Simulation summary

According to PW6B95-D3(BJ)//ωB97X-D3(BJ), a ligand-exchange intermediate for BCl<sub>3</sub>(g) + AlH(CH<sub>3</sub>)<sub>2</sub>(g) → BHCl<sub>2</sub>(g) + Al(CH<sub>3</sub>)<sub>2</sub>Cl(g) (singlet, with both the old and the new bonds) (remark: not checked against measurements) has an enthalpy relative to the separated reactants at 298 K of -117.7 kJ mol⁻¹.
At the ωB97M-V//ωB97X-D3(BJ) level, the reactant complex of the gas-phase abstraction Ir(EtCp)(chd) + OH → Ir(cyclo[C(CH2CH2)CHCHCHCH])(chd) + H2O (doublet; chd: 1,3-cyclohexadiene) (remark: not checked against measurements) shows an enthalpy relative to the separated reactants at 298 K of -62.5 kJ mol⁻¹.
According to r2SCAN-D4//ωB97X-D3(BJ), the product complex of the gas-phase reaction Ti(N(CH3)2)4 + cyclo[NHSiH2NHSiH2] → Ti(cyclo[NSiH2NHSiH2])(N(CH3)2)3 + HN(CH3)2 (singlet; second reactant: a molecular model of a silazane ring of two Si; surface modeled: silicon nitride) (remark: not checked against measurements; a structure keeps a stray imaginary mode) has an enthalpy relative to the separated reactants at 298 K of -63.5 kJ mol⁻¹.
According to PBE0-D3(BJ)//ωB97X-D3(BJ), the reactant complex (RC) for the insertion reaction WO<sub>2</sub>Cl<sub>2</sub> + SiF<sub>2</sub> → WO<sub>2</sub>(SiClF<sub>2</sub>)Cl in the gas phase (singlet) (remark: not checked against measurements) has an enthalpy relative to the separated reactants at 298 K of -44.1 kJ mol⁻¹.
At the PW6B95-D3(BJ)//ωB97X-D3(BJ) level, the reactant complex of the gas-phase reaction HfCp2Cl2 + Si(OH)(CH3)(OSiH3)2 → Hf(OSi(CH3)(OSiH3)2)CpCl2 + CpH (singlet; second reactant: a molecular model of a silanol beside a methyl; surface modeled: a low-k organosilicate) (remark: not checked against measurements) shows an enthalpy relative to the separated reactants at 298 K of -41.5 kJ mol⁻¹.
According to PBE0-D3(BJ)//ωB97X-D3(BJ), a ligand-exchange intermediate for Rh(CH<sub>2</sub>CHCH<sub>2</sub>)(CO)<sub>2</sub>(g) + Al(CH<sub>3</sub>)<sub>3</sub>(g) → Rh(CH<sub>3</sub>)(CO)<sub>2</sub>(g) + Al(CH<sub>2</sub>CHCH<sub>2</sub>)(CH<sub>3</sub>)<sub>2</sub>(g) (singlet, with both the old and the new bonds) (remark: not checked against measurements) has an enthalpy relative to the separated reactants at 298 K of -8.7 kJ mol⁻¹.
At the PW6B95-D3(BJ)//ωB97X-D3(BJ) level, the pre-reaction complex for the gas-phase abstraction reaction CoCl<sub>2</sub> + CH<sub>3</sub> → CoCl + CH<sub>3</sub>Cl (triplet) (remark: not checked against measurements; spin-contaminated) shows an enthalpy relative to the separated reactants at 298 K of -104.0 kJ mol⁻¹.
According to PW6B95-D3(BJ)//ωB97X-D3(BJ), an intermediate of the gas-phase ligand exchange Ir(acac)(CO)2 + SiH2I2 → IrI(CO)2 + SiH2IOC(CH3)(CHC(CH3)(O)) (singlet, with both the old and the new bonds; acac: acetylacetonate) (remark: not checked against measurements) has an enthalpy relative to the separated reactants at 298 K of 58.6 kJ mol⁻¹.
According to PBE0-D3(BJ)//ωB97X-D3(BJ), the reactant complex of the gas-phase reaction Hf(CH3O)(MeCp)2(CH3) + B(OH)(OSiH3)2 → Hf(OB(OSiH3)2)(MeCp)2(CH3) + CH3OH (singlet; second reactant: a molecular model of boron's hydroxyl; surface modeled: silica) (remark: not checked against measurements) has an enthalpy relative to the separated reactants at 298 K of -41.7 kJ mol⁻¹.
According to r2SCAN-D4//ωB97X-D3(BJ), the prereaction complex for the ligand exchange MoOCl<sub>4</sub>(g) + AlH(CH<sub>3</sub>)<sub>2</sub>(g) → MoH(O)Cl<sub>3</sub>(g) + Al(CH<sub>3</sub>)<sub>2</sub>Cl(g) (singlet) (remark: not checked against measurements) has an enthalpy relative to the separated reactants at 298 K of -36.4 kJ mol⁻¹.
At the ωB97M-V//ωB97X-D3(BJ) level, the prereaction complex for the ligand exchange RhCl(CO)<sub>2</sub>(g) + Zn(C<sub>2</sub>H<sub>5</sub>)<sub>2</sub>(g) → Rh(C<sub>2</sub>H<sub>5</sub>)(CO)<sub>2</sub>(g) + Zn(C<sub>2</sub>H<sub>5</sub>)Cl(g) (singlet) (remark: not checked against measurements) shows an enthalpy relative to the separated reactants at 298 K of -89.7 kJ mol⁻¹.
According to r2SCAN-D4//ωB97X-D3(BJ), the post-reactive complex in the gas-phase reaction of MoF<sub>6</sub> with H<sub>2</sub>O<sub>2</sub> to give Mo(OOH)F<sub>5</sub> and HF (singlet) (remark: not checked against measurements) has an enthalpy relative to the separated reactants at 298 K of -49.4 kJ mol⁻¹.